r2SCAN+rVV10 run on BaSe₃S₄ (space group #143) finished: shear modulus G = 6 GPa, Young's modulus E = 17 GPa
r²SCAN run on TiIr (space group P4/mmm) finished: D_calc = 13.41 g cm⁻³, energy relative to the most stable decomposition products = 24 meV per atom, cohesive energy of the solid = 6.84 eV atom⁻¹, density of states at the Fermi level = 0.93 per eV per atom
band alignment in G0W0 (on r2SCAN's bands) run on BiIn₃S₆ (space group #12), (001) surface plane finished: G0W0 ionization potential of the most stable surface = 7.12 eV, electron affinity from one-shot GW = 5.19 eV
HSEsol run on Al2SbAs (space group I-42d) finished: average volume per atom = 25 Å³/atom